r²SCANh+SOC predicts that CuGeNO [Pmmn] has a computed smallest direct gap of 1.085 eV.

DFT-r2SCAN gives HfO2 [#137] (+1.5% equibiaxial strain in (110)) a lattice constant a of 3.577 Å, a lattice constant c of 5.251 Å, a density of 10.40 g/cm³, a mean distance to the nearest neighbour of 2.051 Å, a shortest distance from Hf to its first shell of neighbours of 2.051 Å and a longest distance from Hf to its first shell of neighbours of 2.415 Å. Experiment gives unstrained HfO2 (phase not stated) a density of 10.1 g/cm³.